CaMg4O5 [C2/m], interstitial Cu; the study of a defect (r2SCAN, against HSE06's band edges); E_f(defect) at E_F = (E_V + E_C)/2 for the most favorable chemical potentials: 5.05 eV; Cu_i formation energy (E_F at midgap, elemental Cu reference): 5.05 eV
Be₄GeSi₂BC₃N [R3m, rhombohedral], H at an interstitial site; the study of a defect (r2SCAN, against HSE06's band edges); E_f(defect) at E_F = (E_V + E_C)/2 for the most favorable chemical potentials: 1.85 eV
HgBe7Te8 [Pm], interstitial H; the study of a defect (r2SCAN+rVV10, against HSE06's band edges); E_f(defect) at E_F = (E_V + E_C)/2 for the most favorable chemical potentials: 1.26 eV
LiAl₅As₄Se₂ [Pmc2₁, orthorhombic], substitutional Ge on the As site; the study of a defect (r2SCAN+rVV10, against HSE06's band edges, with one trapped carrier's self-interaction removed); E_f(defect) at E_F = (E_V + E_C)/2 for the most favorable chemical potentials: 0.30 eV
ZnMo₃S₄ [P1, triclinic], H at an interstitial site; the study of a defect (r2SCAN, against HSE06's band edges); E_f(defect) at E_F = (E_V + E_C)/2 for the most favorable chemical potentials: 1.40 eV
ZnBe₄Se₅ [P2₁, monoclinic], substitutional Li on the Be site; the study of a defect (r2SCAN+rVV10, against HSE06's band edges, with one trapped carrier's self-interaction removed); E_f(defect) at E_F = (E_V + E_C)/2 for the most favorable chemical potentials: -0.29 eV
ZnP₂Cl [P2₁/c, monoclinic], substitutional Si on the P site; the study of a defect (r2SCAN+rVV10, against HSE06's band edges); E_f(defect) at E_F = (E_V + E_C)/2 for the most favorable chemical potentials: 1.17 eV
CuMg₄Zn₁₂Be₂AlTe₂₀ [P1, triclinic], substitutional Li on the Zn site; the study of a defect (r2SCAN, against HSE06's band edges); E_f(defect) at E_F = (E_V + E_C)/2 for the most favorable chemical potentials: -0.21 eV
Cu₃Sc₂GaO₆ [P6₃/mcm, hexagonal], substitutional N on the O site; the study of a defect (r2SCAN, against HSE06's band edges, with one trapped carrier's self-interaction removed); E_f(defect) at E_F = (E_V + E_C)/2 for the most favorable chemical potentials: 2.98 eV
ZnBe₃Te₄ [P-43m, cubic], H at an interstitial site; the study of a defect (r2SCAN, against HSE06's band edges); E_f(defect) at E_F = (E_V + E_C)/2 for the most favorable chemical potentials: 1.67 eV
ordered BSe₀.₄S₀.₆ [R-3m, rhombohedral], H at an interstitial site; the study of a defect (r2SCAN+rVV10, against HSE06's band edges); E_f(defect) at E_F = (E_V + E_C)/2 for the most favorable chemical potentials: 2.68 eV
Ge2TeI2 [R-3m], interstitial H; the study of a defect (r2SCAN+rVV10, against HSE06's band edges); E_f(defect) at E_F = (E_V + E_C)/2 for the most favorable chemical potentials: 1.22 eV
SrPbSeIF [P4/nmm], interstitial H; the study of a defect (r2SCAN, against HSE06's band edges); E_f(defect) at E_F = (E_V + E_C)/2 for the most favorable chemical potentials: 1.84 eV
CdAl₂SiAs₄ [I-42m, tetragonal], H at an interstitial site; the study of a defect (r2SCAN+rVV10, against HSE06's band edges); E_f(defect) at E_F = (E_V + E_C)/2 for the most favorable chemical potentials: 1.85 eV
BaTeS₃ [Pnma, orthorhombic], substitutional Sb on the Te site; the study of a defect (r2SCAN, against HSE06's band edges, with one trapped carrier's self-interaction removed); E_f(defect) at E_F = (E_V + E_C)/2 for the most favorable chemical potentials: 0.35 eV
YNb₃O₆ [P6₃22, hexagonal], H at an interstitial site; the study of a defect (r2SCAN, against HSE06's band edges); E_f(defect) at E_F = (E_V + E_C)/2 for the most favorable chemical potentials: 2.61 eV
CuAu-ordered Ga₀.₅Al₀.₅N, substitutional F on the N site; the study of a defect (r2SCAN, against HSE06's band edges); E_f(defect) at E_F = (E_V + E_C)/2 for the most favorable chemical potentials: 2.20 eV
CuBS₂ [I-42d, tetragonal], H at an interstitial site; the study of a defect (r2SCAN+rVV10, against HSE06's band edges); E_f(defect) at E_F = (E_V + E_C)/2 for the most favorable chemical potentials: 2.13 eV; E_f(H_i⁺, E_F = E_VBM): 1.23 eV
Cs₆CaV₂O₈Te [P-3m1, trigonal], substitutional N on the O site; the study of a defect (r2SCAN, against HSE06's band edges, with one trapped carrier's self-interaction removed); E_f(defect) at E_F = (E_V + E_C)/2 for the most favorable chemical potentials: 1.31 eV
MgAl₃C₂N [P6₃/mmc, hexagonal], substitutional Be on the Al site; the study of a defect (r2SCAN+rVV10, against HSE06's band edges, with one trapped carrier's self-interaction removed); E_f(defect) at E_F = (E_V + E_C)/2 for the most favorable chemical potentials: 0.21 eV
Ba3SiTe5 [P4/ncc], interstitial H; the study of a defect (r2SCAN, against HSE06's band edges); E_f(defect) at E_F = (E_V + E_C)/2 for the most favorable chemical potentials: 1.19 eV
TlDyS₂ [R-3m, rhombohedral], substitutional P on the S site; the study of a defect (r2SCAN, against HSE06's band edges); E_f(defect) at E_F = (E_V + E_C)/2 for the most favorable chemical potentials: 0.45 eV
RuAsTe [P2₁/c, monoclinic], H at an interstitial site; the study of a defect (r2SCAN+rVV10, against HSE06's band edges); E_f(defect) at E_F = (E_V + E_C)/2 for the most favorable chemical potentials: 1.48 eV
Sc₂O₂S [P2₁/m, monoclinic], substitutional Cr on the Sc site; the study of a defect (r2SCAN, against HSE06's band edges); E_f(defect) at E_F = (E_V + E_C)/2 for the most favorable chemical potentials: 1.28 eV
YSb₄I₁₅ [P-1, triclinic], substitutional Sn on the Sb site; the study of a defect (r2SCAN+rVV10, against HSE06's band edges, with one trapped carrier's self-interaction removed); E_f(defect) at E_F = (E_V + E_C)/2 for the most favorable chemical potentials: 0.04 eV
La6MoO12 [R-3], interstitial H; the study of a defect (r2SCAN, against HSE06's band edges, with one trapped carrier's self-interaction removed); E_f(defect) at E_F = (E_V + E_C)/2 for the most favorable chemical potentials: -0.22 eV
HfZrN₂Cl₂ [R3m, rhombohedral], substitutional C on the N site; the study of a defect (r2SCAN+rVV10, against HSE06's band edges); E_f(defect) at E_F = (E_V + E_C)/2 for the most favorable chemical potentials: 2.06 eV
AgZn2InS4 [Pmn21], Na on Zn's site; the study of a defect (r2SCAN, against HSE06's band edges, with one trapped carrier's self-interaction removed); E_f(defect) at E_F = (E_V + E_C)/2 for the most favorable chemical potentials: 0.61 eV
chalcopyrite CuGaTe₂, H at an interstitial site; the study of a defect (r2SCAN, against HSE06's band edges); E_f(defect) at E_F = (E_V + E_C)/2 for the most favorable chemical potentials: 2.00 eV
BaLaGaHfO₆ [R3, rhombohedral], Cu at an interstitial site; the study of a defect (r2SCAN, against HSE06's band edges); E_f(defect) at E_F = (E_V + E_C)/2 for the most favorable chemical potentials: 3.78 eV; Cu_i formation energy (E_F at midgap, elemental Cu reference): 3.78 eV
YSbSi2As8Te6 [P3], interstitial H; the study of a defect (r2SCAN+rVV10, against HSE06's band edges); E_f(defect) at E_F = (E_V + E_C)/2 for the most favorable chemical potentials: 1.35 eV
HfZrO4 [P21], interstitial Ag; the study of a defect (r2SCAN, against HSE06's band edges); E_f(defect) at E_F = (E_V + E_C)/2 for the most favorable chemical potentials: 5.68 eV; Ag_i formation energy (E_F at midgap, elemental Ag reference): 5.68 eV